{"compound": "B20 ruthenium monosilicide", "system": "(001) surface, film thickness 21.3 Å", "method": "PW91", "workfunction [eV]": 4.71}
{"compound": "NaCl-type indium monotelluride", "system": "(001) surface, film thickness 12.6 Å", "method": "DFT-PBE", "workfunction [eV]": 4.45}
{"compound": "SnPbSb₂", "space_group": "P6̄m2, no. 187", "system": "(112̄0) surface, film thickness 10.3 Å", "method": "DFT (LDA)", "workfunction [eV]": 4.67}
{"compound": "ZnPtCa₂", "space_group": "Amm2, no. 38", "system": "(010) surface, film thickness 4.2 Å", "method": "DFT-PBE", "workfunction [eV]": 2.73}
{"compound": "Zn (zinc)", "system": "(101̄0) slab, thickness ≈ 12 Å, Ga substituted for the outermost Zn", "method": "DFT-PBE", "workfunction [eV]": 3.92}
{"compound": "ε-Ag3Sn", "space_group": "Pmmn", "system": "(100) surface, 4.8 Å film", "method": "r2SCAN+rVV10", "remark": "doubtful", "workfunction [eV]": 4.49}
{"compound": "TiSi", "system": "(010) film, about 7 Å thick", "method": "DFT-PBE", "workfunction [eV]": 3.94}
{"compound": "Ag (elemental silver)", "system": "(0001) slab, thickness ≈ 7 Å", "method": "DFT-PBE", "workfunction [eV]": 4.53}
{"compound": "NbTa₃TiC₅", "space_group": "Imm2, no. 44", "system": "(010) surface, film thickness 8.9 Å", "method": "DFT (LDA)", "workfunction [eV]": 3.79}
{"compound": "HfCaSi₂", "space_group": "Amm2, no. 38", "system": "(010) surface, film thickness 6.0 Å", "method": "DFT (LDA)", "workfunction [eV]": 3.89}
{"compound": "MnP-type palladium monosilicide", "space_group": "Pnma, no. 62", "system": "(100) surface, film thickness 11.1 Å", "method": "WC", "workfunction [eV]": 4.80}
{"compound": "fluorite-type CoSi2", "space_group": "Fm-3m", "system": "(110) surface, 15.0 Å film", "measured": "CoSi2 (Fm-3m): work function = 4.4 eV (approximate mid-value of reported values)", "method": "DFT-PBE", "workfunction [eV]": 4.96}
{"compound": "TaVC₂", "space_group": "P4/mmm, no. 123", "system": "(110) surface, film thickness 8.6 Å", "method": "DFT-PBEsol", "workfunction [eV]": 3.88}
{"compound": "Ta2RuCo", "space_group": "P4/mmm", "system": "(110) surface, 4.3 Å film", "method": "DFT-r2SCAN", "workfunction [eV]": 4.36}
{"compound": "1T-TiSe2", "space_group": "P-3m1", "system": "sheet, 2 layers", "method": "DFT (LDA)", "workfunction [eV]": 5.64}
{"compound": "Ti3SeS2", "space_group": "Cm", "system": "(010) surface, 9.8 Å film", "method": "RPBE", "workfunction [eV]": 3.21}
{"compound": "Au₃Pd", "space_group": "I4/mmm, no. 139", "system": "(100) surface, film thickness 4.1 Å", "method": "WC", "workfunction [eV]": 5.43}
{"compound": "hexagonal vanadium disilicide", "system": "(0001) surface, film thickness 6.4 Å", "measured": "VSi2 (P6222): work function = 3.2 eV (298 K)", "method": "DFT-PBEsol", "workfunction [eV]": 4.09}
{"compound": "Sc₂BC₂", "system": "(110) slab, thickness ≈ 9 Å, Be substituted for the outermost Sc", "method": "DFT-PBEsol", "workfunction [eV]": 5.55}
{"compound": "Sr2AuC", "space_group": "Cmcm", "system": "(001) surface, 10.0 Å film", "method": "DFT-PBE", "workfunction [eV]": 2.22}
{"compound": "W (tungsten)", "system": "(111) surface, film thickness 10.1 Å", "measured": "work function = 4.44 eV (single crystal, (111) face, recommended from several methods)", "method": "r2SCAN+SOC", "workfunction [eV]": 4.28}
{"compound": "L12 AuCu3", "space_group": "Pm-3m", "system": "(111) surface, 8.6 Å film", "method": "DFT-PBEsol", "workfunction [eV]": 5.01}
{"compound": "hcp Pb", "space_group": "P63/mmc", "system": "(0001) surface, 5.8 Å film", "measured": "Pb (Fm-3m): work function = 4.14 eV (photoelectric)", "method": "DFT-PBE", "workfunction [eV]": 3.66}
{"compound": "CrB-type calcium monosilicide", "system": "(001) surface, film thickness 9.7 Å", "method": "DFT-PBEsol", "workfunction [eV]": 3.46}
{"compound": "Zr₂HfN₃", "space_group": "Immm, no. 71", "system": "(001) surface, film thickness 14.4 Å", "method": "DFT-PBEsol", "workfunction [eV]": 2.95}
{"compound": "HfWN2", "space_group": "P-6m2", "system": "(11-20) surface, 5.8 Å film", "method": "DFT-PBEsol", "workfunction [eV]": 4.15}
{"compound": "PbSiGe₂", "space_group": "R3m, no. 160", "system": "(112̄0) surface, film thickness 6.3 Å", "method": "DFT-PBEsol", "workfunction [eV]": 4.71}
{"compound": "NbSSe", "system": "selenium-site phosphorus (PSe) in a sheet, on 1 of 12 sublattice sites", "method": "DFT-PBEsol", "remark": "doubtful", "workfunction [eV]": 5.70}
{"compound": "C40 niobium disilicide", "system": "(0001) surface, film thickness 10.9 Å", "measured": "NbSi2 (P6222): work function = 4.18 eV (298 K)", "method": "DFT-PBE", "workfunction [eV]": 4.15}
{"compound": "HfGe₂ (hafnium digermanide)", "space_group": "Cmcm, no. 63", "system": "(010) surface, film thickness 22.1 Å", "method": "DFT-PBEsol", "workfunction [eV]": 4.31}
{"compound": "MoP2", "space_group": "C2/m", "system": "(100) surface, 7.4 Å film", "method": "DFT-PBE", "workfunction [eV]": 4.60}
{"compound": "BiSnCuAu", "space_group": "P3m1, no. 156", "system": "(112̄0) surface, film thickness 6.5 Å", "method": "DFT-r2SCAN", "workfunction [eV]": 4.50}